Calculations on N at the coincidence interface of Rh(111) with N-terminated WC-type TaN(0001) (one solute per 1.00 nm² of interface, lattice-matched at 16:13 surface cells with a 13.9° twist, mismatch strain of 1.5% and 1.5% taken up by TaN) with RPBE (remark: not checked against measurements; an idealized interface, with no sites tried inside the TaN) yield a segregation energy from interstitial solution in bulk rhodium to the energetically most favourable site (negative if bound) of -0.40 eV.
Calculations on hydrogen at the Σ9 (221)[1-10] symmetric tilt grain boundary in fcc rhodium (solute on the Rh site 1.0 Å away from the interface plane, boundary area of 0.87 nm² per solute atom) with DFT-r2SCAN (remark: this method missed its lab check; the solute relaxes over 1 Å off that site) yield a solute segregation energy, referenced to an interstitial site in bulk Rh (negative values favour segregation) of 0.97 eV.
With RPBE, we obtain for carbon at the coincidence-lattice interface between Rh(111) and the N-terminated (000-1) face of wurtzite-structure AlN (one solute per 0.75 nm² of interface, lattice-matched at 4:3 surface cells with a 30° twist, mismatch strain of -0.1% and -0.1% taken up by AlN) (remark: not checked against measurements; an idealized interface, with no sites tried inside the AlN) a segregation energy from interstitial solution in bulk rhodium to the energetically most favourable site (negative if bound) of -0.40 eV.
With RPBE, we obtain for N at the Rh/TiN coincidence phase boundary with (111) planes facing each other and Ti-terminated TiN (one solute per 1.00 nm² of interface, lattice-matched at 16:13 surface cells with a 13.9° twist, mismatch strain of -0.4% and -0.4% taken up by TiN) (remark: not checked against measurements; an idealized interface, with no sites tried inside the TiN) a segregation energy from interstitial solution in bulk rhodium to the energetically most favourable site (negative if bound) of -1.86 eV.
With DFT-r2SCAN, we obtain for B segregated to the Rh(111)/Ru(0001) coherent interface (substituted for Rh at a distance of 1.9 Å from the interface, solute areal density 1/(0.75 nm²), lattice-matched with 1:1 surface cells at a relative rotation of 0°, Ru lattice strained -0.6% and -0.6%) (remark: not checked against measurements; an idealized interface, with no sites tried inside the Ru; the solute relaxes over 1 Å off that site) a solute segregation energy, referenced to an interstitial site in bulk Rh (negative values favour segregation) of 1.49 eV.
Calculations on N at the Rh(111)‖3C-SiC(111) coincidence interface, SiC being Si-terminated (solute at the most stable interstitial site, one per 0.75 nm², 4:3 coincidence cell, 30° rotation, SiC strained by 0.7% and 0.7%) with DFT-r2SCAN (remark: not checked against measurements; an idealized interface, with no sites tried inside the SiC) yield a solute segregation energy, referenced to an interstitial site in bulk Rh (negative values favour segregation) of -1.06 eV.